Simulation summary

H2O adsorbed on Cl-terminated Si(100)-(2×1) with one Cl per dimer atom, molecular adsorption, coverage 0.85 nm⁻² | ωB97M-V//r2SCAN+rVV10 (remark: not checked against measurements) | adsorption energy (negative if bound): -0.44 eV
a-SiO2, surface OH number density = 4.1 per nm², etch step (*O)2SiF2 + HF(g) → (*O)SiF3 + *OH (HF breaking the Si-O back bond), initial bond lengths at one Si site: Si–F 1.58 and 1.58 Å, Si–O 1.59 and 1.61 Å, cell area 1.45 nm² | RPBE//r2SCAN+rVV10 (remark: not checked against measurements; one patch of a glass that a learned potential made; one site of one small amorphous model; the surface is metastable, as it has a lower form) | adsorption energy before reaction (negative if bound): 0.21 eV | reaction energy (from the separated reactants to the product): -0.08 eV | reaction energy (from the separated reactants to the product, at the best site found): -0.58 eV
amorphous-state GaF3, reaction Ga* + F* + Hhfac(g) → Ga(hfac)* + HF(g) at a top Ga atom (originally bonded to 5 F), 1.39 nm² supercell | r2SCAN+rVV10 (remark: not checked against measurements; one site of one small amorphous model) | reaction energy of the ligand's uptake: -0.75 eV
bare Mo(110), reaction SiMe2(nOct)(NMe2) → C12H28NSi* + H* (by C-H scission; SiMe2(nOct)(NMe2) = (dimethylamino)dimethyl(octyl)silane), 1.54 nm² cell | rev-vdW-DF2//r2SCAN+rVV10 (remark: not checked against measurements) | reaction energy (from the separated reactants to the adsorbed products, with the surface annealed): -2.51 eV
non-crystalline InGaZnO4 formed by cooling at 270 kelvin per picosecond, O atom (bonded to 1 In, 1 Ga and 1 Zn; 3.28 Å from the defect) at an O vacancy holding one H (charge +1; as H on metal; the missing O was bonded to 1 In, 1 Ga and 2 Zn; nearest metals Zn at 1.6 Å, In at 2.2 Å, Zn at 2.6 Å, Ga at 3.1 Å and In at 3.4 Å) | HSE06 on r2SCAN geometries (remark: such values missed their lab check; a learned potential made the glass; includes a lasting rearrangement of the glass) | quadrupole coupling C_Q of ¹⁷O: 6.13 MHz
excess oxygen atom in a-Ir45Ta55, avg. over cells, w/o ZPE | DFT-r2SCAN (remark: not checked against measurements; a site's energy may be too low, if the glass itself settled; for H in metallic glasses such barriers are mostly above the measured ones; a learned potential made the glass) | activation energy of diffusion: 2.21 eV
MoF6 adsorbed on Mo/N-terminated β-Mo2N(001) | detailed balance with unit sticking on RPBE//rev-vdW-DF2 (remark: the same calculation in rev-vdW-DF2 missed its lab check on binding energies) | log10 of the desorption rate constant in s⁻¹ (200 °C): -10.2 | log10 of the desorption rate constant in s⁻¹ (300 °C): -5.6 | log10 of the desorption rate constant in s⁻¹ (400 °C): -2.4
bare Al(111) slab, intact adsorbed TiCl4, at a coverage of 0.91/nm² | r2SCAN on r2SCAN+rVV10 geometries | work function with the adsorbate: 4.97 eV
gaseous NiBr, name: nickel monobromide | ωB97X-D3(BJ) | zero-point energy: 0.020 eV | harmonic wavenumber: 315 cm-1
SnF4(001), reaction Sn* + 4 F* + 4 HCl(g) → Sn vacancy + SnCl4(g) + 4 HF(g) at a top Sn atom (originally bonded to 6 F), 1.65 nm² cell | rev-vdW-DF2//r2SCAN+rVV10 (remark: r2SCAN+rVV10 missed its lab check on which materials etch) | overall reaction energy per atom removed: 1.80 eV
gas-phase reaction AlCl2(NHtBu) → AlCl2 + NHtBu | a collision-limit estimate on r2SCAN-D4//PBE0-D3(BJ) (remark: not checked against measurements) | log10 of an upper bound on the high-pressure rate constant in s⁻¹ (200 °C): -23.2 | log10 of an upper bound on the high-pressure rate constant in s⁻¹ (300 °C): -15.6 | log10 of an upper bound on the high-pressure rate constant in s⁻¹ (400 °C): -10.3
non-crystalline TiO2 with 4.1 surface OH groups per square nanometer, reaction O-[C3H9Si]* + MoO2Cl2 → O-MoOCl2(O[C3H9Si])* at a full inhibitor layer of (dimethylamino)trimethylsilane (bound by SiMe3(NMe2) + H* → SiC3H9* + C2H7N; 3.4 per nm²), at a gas pressure of 10 Pa, in a 1.46 nm² simulation cell | transition-state theory on r2SCAN+rVV10 (remark: not checked against measurements; one patch of a glass that a learned potential made; with estimated vibrations) | Arrhenius activation energy of the reaction from the adsorbed state (400 °C): 1.17 eV | log10 of the prefactor of the reaction from the adsorbed state in s⁻¹ (400 °C): 11.7 | log10 of the rate constant of the reaction from the adsorbed state in s⁻¹ (400 °C): 2.9 | log10 of the reverse rate constant in s⁻¹ (400 °C): 2.7 | log10 of the forward rate per site in s⁻¹, ignoring the reverse reaction (400 °C): -7.0